{"formula": "amorphous indium zinc oxide with an atomic In:Zn ratio of 2:1", "case": "O atom (bonded to 2 In and 2 Zn; to 1 In and 2 Zn without the defect; 2.88 Å from the defect) at interstitial H (charge -1; as H on metal; nearest metals Zn at 1.6 Å, Zn at 2.4 Å, In at 2.7 Å, In at 3.3 Å and In at 3.4 Å)", "xc": "LAK on r²SCAN geometries", "remark": "such values missed their lab check; a learned potential made the glass; usually not the lowest form at this charge", "C_Q (e²qQ/h) of ¹⁷O [MHz]": 0.81}
{"formula": "In-Ga-Zn oxide (amorphous, 10:1:1 metal atomic ratio)", "case": "In atom (with a share of the trapped electrons; neighbours O at 2.14, 2.20, 2.22 and 2.35 Å; nearest metal In at 2.92 Å; 1.78 Å from the defect) at an O vacancy with one H 2.1 Å away (charge -1; as H on metal; the missing O was bonded to 3 In and 1 Zn; the metals nearest to the vacant site are In at 1.6 Å, In at 1.8 Å, Zn at 2.4 Å, In at 2.8 Å and In at 3.5 Å)", "xc": "LAK ΔSCF on r²SCAN geometries", "remark": "not checked against measurements; a learned potential made the glass; it may ionize in a larger cell; metals trap two of the electrons, and in HSE06 such forms are almost never as stable as charge +1; without the cell's charged background, about 0.2 eV higher per unit of positive charge", "In 3d chemical shift in binding energy, referenced to the average of all In sites in the defect-free film [eV]": -0.26}
{"formula": "(-111) surface of HfF₄", "case": "reaction Hf(OCH3)4* → Hf vacancy + Hf(OCH3)4(g) at a top Hf atom (originally bonded to 6 F), 1.78 nm² cell", "xc": "HSE06-D3(BJ)//r²SCAN+rVV10", "remark": "not checked against measurements; a state may be metastable", "desorption energy of the volatile etch product [eV]": 3.57}
{"formula": "bare Al(111) surface", "case": "band of the symmetric Al-N stretch of N bonded to two Al and two C (mixed with the motion of the slab's own bonds; one mode per cell) at the reacting site after the step SiMe3* → SiMe2* + Me* (earlier: SiMe3(NMe2) dissociates at its bond to NMe2), 1.1 nm² cell", "xc": "rev-vdW-DF2", "remark": "not checked against measurements; the product may have lower forms", "absolute IR intensity A per cell (E-field perpendicular to the surface) [km/mol]": 1.9}
{"formula": "interstitial carbon near the interfaces of SiO₂ with the two polar faces of 4H-SiC (model 3)", "case": "5.4 Å into the 4H-SiC from interface 2, the C face, (000-1), of 4H-SiC against SiO2, bonded to 1 C + 2 Si at charge +2, bonded to 4 Si at charge -2", "xc": "HISS", "remark": "one site in one model; the same calculation in HSE06 missed its lab check", "effective electron correlation energy, U_eff, of the defect in charge state +1 [eV]": 0.79, "effective electron correlation energy, U_eff, of the defect in charge state 0 [eV]": 1.44}
{"formula": "Si(100)-(2×1) slab with one OH at the same end of every dimer in a row and one H at the opposite end", "case": "O atom (in C3HCoNO4; bonded to N, and to Si of the surface) of reacted Co(CO)3(NO) (turned into C3HCoNO4 (with H from the slab, on Si)), coverage 0.85 per nm²", "xc": "r²SCAN ΔSCF on r²SCAN+rVV10 geometries", "remark": "not checked against measurements; the surface is metastable, as it has a lower form; other products may be lower", "O 1s BE shift, initial-state part (reference: O bonded to N in gas-phase Co(CO)₃(NO)) [eV]": -2.50}
{"formula": "the aqueous cleavage of the Si-N bond of Si(OH)3-NHSiH3 (a cluster model of silicon nitride) by F⁻", "case": "2 further explicit waters, etchant at 1 mol/L, an alternative to the lowest path found, associative path", "xc": "LC-ωPBE-D3(BJ)/SMD//B3LYP-D4", "remark": "this method missed its lab check; ωB97M-V's Si-N barriers are far below those from measured etch rates", "maximum Gibbs energy rise from the reactants or any minimum to a later transition state at 25 °C [kJ mol⁻¹]": 58.3}
{"formula": "N,F-codoped monoclinic Hf₀.₅Zr₀.₅O₂ (P21/c) with N on 3.12% and F on 3.12% of anion sites", "case": "stress-free, one quasi-random Hf16Zr16O60N2F2 cell", "xc": "r²SCAN+rVV10", "calculated density [g/cm^3]": 7.957, "effective polar phonon frequency ω_eff [cm-1]": 351}
{"formula": "AlAs", "sg": "F-43m, No. 216", "case": "Mg_Al at the As core of the 90° Shockley partial dislocation, Burgers vector 1/6⟨112⟩, line along ⟨110⟩, glide plane (111), core structure: glide set, with the double-period reconstruction, one defect per 16.1 Å of line", "xc": "HSE06 on r²SCAN geometries", "remark": "the same calculation in r2SCAN missed its lab check in Si; includes the potential of a charged line, which depends on the cell", "dislocation binding energy of the defect with charge -1, positive if attractive [eV]": 0.83}
{"formula": "hydrogen-terminated germanium (111) with one Ge-H bond per top-layer atom", "case": "etch step (*Ge)GeHCl2 + HCl(g) → *GeH + GeHCl3(g) (HCl breaking the last Ge-Ge back bond), 1.25 nm² cell", "xc": "r²SCAN+rVV10", "outward dipole moment of the cell at the TS relative to the unreacted surface [e Å]": -0.34, "net charge on the reacting Cl atom at the transition state from Hirshfeld population analysis [e]": -0.26, "net charge on the reacting H atom at the transition state from Hirshfeld population analysis [e]": -0.03, "outward dipole difference per cell, μ_final − μ_initial, between the surfaces after and before the step, with any gaseous product desorbed [e Å]": 0.30}
{"formula": "rutile O₂Sn", "case": "Ni replacing Sn (Ni_Sn), charge -1, spin 3/2, about D2h symmetry", "xc": "PBEsol on HSE06 geometries", "remark": "the ground state is unsure", "combined contribution of all nickel atoms to the net spin magnetisation [electrons]": 1.91, "combined contribution of all oxygen atoms to the net spin magnetisation [electrons]": 1.06, "combined contribution of all tin atoms to the net spin magnetisation [electrons]": 0.03}
{"formula": "β-Ga2O3", "sg": "C2/m", "case": "Ca on Ga's site next to a vacancy of O, on the O site with 3 Ga neighbours at a mean 1.91 Å and the Ga site with 6 O neighbours at a mean 2.00 Å, net spin 1 μB at charge 0 and 0 μB at charge -1, in a metastable form at charge -1", "xc": "r²SCAN", "remark": "one charge is never the lowest (negative U); the host also self-traps holes; such barriers missed their lab check, and real ones can be far lower", "classical barrier to hole trapping by the defect in charge state -1, from configuration-coordinate curves [eV]": 0.23, "Marcus barrier for hole capture in charge state -1 [eV]": 0.27}
{"formula": "amorphous SiO₂ carrying 2.1 O-bound trimethylsilyl groups and 2.1 OH on each square nanometer", "case": "etch step (*O)3Si(OH) + HF(g) + H2O(g) → (*O)3SiF + H2O(g) + H2O(g) (HF replacing OH, with H2O as the proton's relay), at the Si that starts bonded to O at 1.60, O at 1.61, O at 1.62 and O at 1.65 Å, whose 1.62 Å bond breaks, 1.45 nm² cell", "xc": "r²SCAN+rVV10", "remark": "one patch of a glass that a learned potential made; one site of one small amorphous model", "ZPE(TS) − ZPE(adsorbed reactant) [eV]": 0.00, "ZPE(TS) − ZPE(separated reactants) [eV]": 0.20, "zero-point contribution to the pre-reaction co-adsorption energy of the two molecules [eV]": 0.20, "zero-point vibrational energy (ZPVE) correction to the reaction energy, with reactants and products at infinite separation [eV]": 0.01}
{"formula": "gaseous Ti(NH2)(NMe2)", "case": "name: amido(dimethylamido)titanium", "xc": "binary-encounter-Bethe (BEB) theory on G0W0 levels//ωB97X-D3(BJ)", "remark": "not checked against measurements; a structure keeps a stray imaginary mode", "electron-impact ionisation rate coefficient for Maxwellian electrons at kT = 2 eV [m³/s]": 1.4e-15, "electron-impact ionisation rate coefficient for Maxwellian electrons at kT = 3 eV [m³/s]": 7.2e-15, "electron-impact ionisation rate coefficient for Maxwellian electrons at kT = 5 eV [m³/s]": 3.3e-14, "electron-impact ionisation rate coefficient for Maxwellian electrons at kT = 10 eV [m³/s]": 1.4e-13}
{"formula": "Ni₃Si", "sg": "Pm-3m, No. 221", "case": "vacancy-mediated migration of Ge, starting from Ge on Ni's site and a vacancy of Ni, whose lowest pair has Ge moved to Si's site", "xc": "optB86b-vdW on r²SCAN geometries", "remark": "not checked against measurements; an upper bound; activation energies built on it missed their lab check", "migration barrier in all three dimensions [eV]": 1.01, "maximum saddle-point energy of the dopant-moving jumps, with the lowest dopant–vacancy pair as zero [eV]": 0.81}
{"formula": "In-Ga-Zn oxide (amorphous, 1:4:1 metal atomic ratio)", "case": "O atom (bonded to 1 In and 3 Ga; to 3 Ga without the defect; 3.43 Å from the defect) at interstitial H (charge +1; as a hydroxyl; nearest metals Zn at 2.5 Å, Ga at 2.6 Å, In at 2.6 Å, Ga at 2.8 Å and Ga at 2.8 Å)", "xc": "r²SCAN", "remark": "such values missed their lab check; a learned potential made the glass; includes a lasting rearrangement of the glass", "C_Q (e²qQ/h) of ¹⁷O [MHz]": 3.38, "EFG asymmetry parameter η": 0.41}
{"formula": "theta-Al₂O₃", "case": "N–vacancy defect pair (N_O–V_Al), charge -2, spin 1, on the Al site with 4 O at a mean 1.77 Å and the O site with 3 Al at a mean 1.83 Å, about Cs symmetry", "xc": "r²SCAN on HSE06 geometries", "remark": "such values missed their lab check; not corrected for spin contamination", "spin-spin contribution to the zero-field splitting D [MHz]": 48806, "magnitude of the spin-spin contribution to the fine-structure parameter E [MHz]": 453}
{"formula": "an O vacancy with added 2 H near the interface of Si4O5N2 on Si(001)", "case": "4.7 Å into the amorphous Si4O5N2 from interface 1", "xc": "r²SCAN", "remark": "one site in one model; its depth differs with its charge; not checked against measurements", "binding energy (positive if bound) relative to 2 separate atoms of interstitial H 4.3 Å into the amorphous Si4O5N2 (Fermi level at mid-gap of Si) [eV]": 5.15, "binding energy (positive if bound) relative to 2 separate atoms of interstitial H 4.3 Å into the amorphous Si4O5N2 (Fermi level at the CBM of Si) [eV]": 4.39}
{"formula": "a-Al₂O₃/β-Ga₂O₃(-201)", "case": "added F atom (bonded to 3 Al at 1.77 to 1.95 Å; 0.5 Å into the amorphous Al2O3 from the interface) at an O vacancy with added 2 F (charge 0; 0.9 Å into the amorphous Al2O3 from the interface) in a stack", "xc": "PBEsol ΔSCF on HSE06 geometries", "remark": "atoms' shifts narrowly missed their lab check; one small model of the interface; the glass has partly ordered", "core-level F 1s binding energy (from the valence band maximum of β-Ga2O3, calibrated to one measured line) [eV]": 684.90}
{"formula": "AlRh", "sg": "Pm-3m, No. 221", "case": "freestanding 0.43-nm-thick (111)-oriented thin film, 5 atomic layers, both faces Al-terminated, 300 K, current along [1-21]", "xc": "RPBE on rescaled r²SCAN geometries", "remark": "not checked against measurements", "ballistic conductance per unit width G/W [G₀/nm]": 3.09, "ballistic conductance per unit cross-sectional area [×10¹⁵ S/m²]": 0.549, "ballistic conductance per unit area normalised by its bulk value": 1.27, "(σ/τ)/(σ/τ)_bulk at equal constant τ": 0.818}
{"formula": "OsSi", "sg": "Pm-3m", "case": "free-standing 0.57 nm diameter [100] nanowire, 6 atoms per repeat, as Os3Si3, 300 K, current along the wire", "xc": "PBEsol + non-self-consistent spin-orbit coupling on rescaled r²SCAN geometries", "remark": "not checked against measurements; functionals differ widely on its moments; its moments gain little, and may vanish with more k-points; run without spin, though it may be magnetic", "ballistic conductance [G₀]": 2.90, "ballistic conductance per unit cross-sectional area [×10¹⁵ S/m²]": 0.867, "ballistic conductance per unit area normalised by its bulk value": 2.44, "(σ/τ)/(σ/τ)_bulk at equal constant τ": 1.12}
{"formula": "amorphous In-Ga oxide (In:Ga = 1:1)", "case": "O atom (neighbours Ga at 1.94 Å (which has 4 O), Ga at 1.95 Å (4 O), Ga at 2.17 Å (5 O), In at 2.25 Å (5 O)), defect-free, quenched sample 8", "xc": "LAK ΔSCF on r²SCAN geometries", "remark": "not checked against measurements; a learned potential made the glass", "O 1s chemical shift in binding energy, referenced to the average of all O sites in the defect-free film [eV]": 0.83}
{"formula": "AlCTa₂", "sg": "P6₃/mmc, No. 194", "case": "nitrogen trapped by the carbon vacancy, N next to 6 Ta", "xc": "r²SCAN+rVV10 on rescaled r²SCAN geometries", "remark": "not checked against measurements", "ZPE-uncorrected E_bind(N_i–vacancy) with attraction taken as positive [eV]": 1.01, "vacancy trap binding energy for the nitrogen interstitial (attraction positive, r2SCAN ZPVE included) [eV]": 1.02}
{"formula": "baddeleyite (O₂Zr)", "case": "Ga–Ga defect pair (Ga_Zr–Ga_Zr), charge 0", "xc": "r²SCAN", "remark": "such values missed their lab check", "initial-state O 1s ΔBE referenced to the defect-free host (1 atom, distance to defect center 3.1 Å, algebraic minimum over 2 nonequivalent sites at that distance) [eV]": -0.55, "initial-state chemical shift of the oxygen 1s binding energy, referenced to the perfect lattice, for the atom with the higher value of 2 distinct kinds lying 3.1 Å from the centre of the defect [eV]": -0.48, "initial-state O 1s ΔBE referenced to the defect-free host (1 atom, distance to defect center 3.2 Å, algebraic minimum over 2 nonequivalent sites at that distance) [eV]": -0.31, "initial-state chemical shift of the oxygen 1s binding energy, referenced to the perfect lattice, for the atom with the higher value of 2 distinct kinds lying 3.2 Å from the centre of the defect [eV]": -0.02, "initial-state O 1s core-level binding energy shift relative to the pristine crystal for an atom 3.8 Å from the defect center [eV]": 0.23, "initial-state O 1s core-level binding energy shift relative to the pristine crystal for an atom 3.9 Å from the defect center [eV]": 0.19}